Compound	Space group	System	Theory	Remark	Result
zinc-blende Si₀.₅Ge₀.₅	-	germanium self-interstitial (Geᵢ), an ordered alloy, charge +1, spin 1/2, about Cs symmetry, nucleus: Si with 4 Ge at 2.42 to 2.44 Å, 2.84 Å from the atom with the most spin	PBEsol on HSE06 geometries	this charge is never the stable one	net spin within the atom's Voronoi cell 0.010 electrons
hydroxylated α-quartz SiO₂(0001) (9.7 geminal silanols/nm²) after adsorption of 0.7 HF/nm²	-	1.44 nm² supercell	RPBE//r2SCAN+rVV10	-	vacuum potential energy step change from the unmodified surface, relative to the deep-slab potential -0.25 eV
wurtzite AlN with Mg on 8.33% of the cation sites and Ti on 8.33% of the cation sites	-	(0001) film at -1% biaxial strain, one quasi-random Al40Mg4Ti4N48 cell	DFT-PBEsol	not checked against measurements	longitudinal acoustic velocity along c (open circuit) 10.13 km s⁻¹
cubic GaP	No. 216	1/2[11̄0](111) slip, shuffle-type slip, 10×10²⁰ h⁺/cm³ of free carriers	DFT (r2SCAN)	-	slip vector magnitude 3.855 angstrom
HCOOH on clean Si(100)-p(2×2) with buckled dimers	-	intact molecule, surface coverage 0.85 nm^-2	r2SCAN+rVV10	at best metastable, as a reacted form is lower in r2SCAN+rVV10	distortion energy of the surface on adsorption 0.35 eV; deformation energy of the adsorbate 3.31 eV; E_int between the deformed adsorbate and surface -5.32 eV; non-local dispersion part of the adsorption energy -0.16 eV; adsorption-induced change in zero-point energy 0.03 eV; highest harmonic ν̃ of the adsorbate 3619 cm⁻¹
Ir(acac)2 adsorbed on Ir(111)	-	acac: acetylacetonate	rev-vdW-DF2	-	adsorbate net charge from Bader charge analysis 0.24 e; work-function difference between the surface with and without the adsorbate, one adsorbate per 1.61 nm² -1.54 eV; highest unscaled harmonic adsorbate frequency ω_max 3046 cm⁻¹
amorphous InGaZnO4	-	O atom (bonded to 2 In and 2 Ga; 3.19 Å from the defect) at interstitial H (charge +1; as a hydroxyl; nearest metals In at 2.3 Å, Ga at 2.4 Å, In at 2.5 Å, Ga at 2.6 Å and Ga at 2.9 Å)	HSE06 on r2SCAN geometries	such values missed their lab check; a learned potential made the glass	¹⁷O QCC (C_Q) -1.36 MHz
GaN	-	indium-hydrogen pair (In_Ga–Hᵢ), charge +1, Cs symmetry, local vibrational mode: the 4th highest of 6, mostly of atoms other than the defect's H, in a phonon gap	DFT (r2SCAN)	its lab check passed, but had no case like this	harmonic wavenumber shift Δν for ¹⁵N-for-¹⁴N substitution at one nitrogen atom 1.03 Å from the defect's hydrogen -11.8 cm⁻¹